Computed values

PBEsol gives LaZrC (space group Pmmn, #59) a lowest Γ-point phonon frequency excluding acoustic modes (imaginary reported as negative) of 88.91 1/cm, a λ of 0.402 and an electronic mean free path ℓ at 300 K of 4.014 nm.

vdW-DF-cx gives As$_{2}$SSe$_{2}$ (space group R$\bar{3}$m, #166) a lowest Γ-point phonon frequency excluding acoustic modes (imaginary reported as negative) of 64.38 1/cm.

PBEsol predicts that Sr5Se4Te (space group Immm) has a lowest Γ-point phonon frequency excluding acoustic modes (imaginary reported as negative) of 54.67 1/cm, an average high-frequency dielectric constant of 5.585 and a static refractive index n(0) averaged over directions of 2.363.

PBEsol predicts that ZnCd$_{2}$C$_{3}$N$_{6}$ (space group C2/m, #12) (+2% biaxial strain in (010), no Poisson relaxation) has a lowest Γ-point phonon frequency excluding acoustic modes (imaginary reported as negative) of 81.15 1/cm, an average high-frequency dielectric constant of 4.739 and a static refractive index n(0) averaged over directions of 2.177.

non-SCC DFTB (tight binding) predicts that gamma-Si3N4 (space group Fd-3m) (+2% biaxial strain in the (111) plane) has a lowest Γ-point phonon frequency excluding acoustic modes (imaginary reported as negative) of -446.8 1/cm.

PBEsol predicts that Hg$_{7}$Se$_{3}$Te$_{4}$ (space group R3m, #160) has a lowest Γ-point phonon frequency excluding acoustic modes (imaginary reported as negative) of 13.03 1/cm.

PBEsol predicts that Hf$_{2}$Ir (space group P4/mmm, #123) has a lowest Γ-point phonon frequency excluding acoustic modes (imaginary reported as negative) of 64.59 1/cm, a phonon-limited basal-plane resistivity at 300 K of 43.47 μΩ cm, a phonon resistivity ρ$_{ph}$ parallel to c at T = 300 K of 83.24 μΩ cm, a λ of 0.853 and an electronic mean free path ℓ at 300 K of 2.667 nm.

PET-MAD-S 1.6 (machine-learned potential) gives Ti$_{2}$Rh$_{2}$Co$_{3}$Ni (space group Fmmm, #69) (+2.4% uniaxial deformation along [001]) a lowest Γ-point phonon frequency excluding acoustic modes (imaginary reported as negative) of 75.38 1/cm.